formula, symmetry, case, functional, remark, average electron effective mass [m0], measured
CaCN2, R-3m, -, PBEsol, -, 0.60, -
GeSc₄Te₇, No. 164, -, rev-vdW-DF2, -, 0.61, -
cubic zinc sulfide, -, "(001) plane strained biaxially by +2.4%, remaining dimensions unchanged", PBEsol, -, 0.16, "unstrained ZnS (cubic, F-43m): electron mass = 0.34 m_e"
Sn3GeSi2N8, C2, -, WC, -, 0.19, -
cubic perovskite cesium magnesium fluoride, -, -, r2SCAN, -, 0.44, -
SrCaTi2O6, Cmcm, -, revPBE, doubtful, 0.69, -
MoSeTe, No. 6, "(001) biaxial strain, ε = +1.6%", vdW-DF-C09, -, 0.81, -
ZrHf₂S₂Se₄, -, "2D form, +1.5% in-plane uniaxial strain perpendicular to the shortest lattice vector", LDA, doubtful, 0.41, -
Zr₂LaNaO₆, No. 51, "(010) plane strained biaxially by +3.6%, remaining dimensions unchanged", r2SCAN, -, 0.80, -
BiNaRb₂F₆, No. 123, -, PBEsol, -, 0.54, -
Hf3GeO8, Pmm2, at 12 GPa, PBE, -, 0.47, -
InGaO3, R3c, -1.5% biaxial strain in the (11-20) plane, GLLB-SC, -, 0.23, -